Simulation summary

Calculations on In2Al (space group I4/mcm) with r²SCAN yield an energy above hull of 96 meV/atom.

Calculations on Sc6CrSb2 (space group P-62m) with r²SCAN with spin–orbit coupling yield an orbital moments (spins along c, Cr) of -0.013 μB, an orbital moments (spins along c, Sb) of 0.002 μB, an orbital moments (spins along a, Cr) of -0.013 μB and an orbital moments (spins along a, Sb) of 0.002 μB.

With r²SCAN with HSE06 band edges, we obtain for holmium on the lanthanum site in LaSeF (space group P6_3/mmc) (at the chemical potential limit most favorable to the defect) a formation energy with Fermi level in mid gap of 0.49 eV.

With r²SCAN with spin–orbit coupling, we obtain for Cu2TiS3 (space group C2/m) (remark: The undoped crystal's own electrons and holes change the coefficient by 10 μV/K or more up to 10¹⁹ per cm³ at 600 K and up to 10²⁰ at 900 K, and the second set's often at heavier doping and lower temperature too. Those values hang on the gap, and on giving electrons and holes the same relaxation time. r2SCAN usually makes a gap too narrow) a undoped Seebeck coefficient (600 K) of 30 μV/K and a undoped Seebeck coefficient (900 K) of 20 μV/K.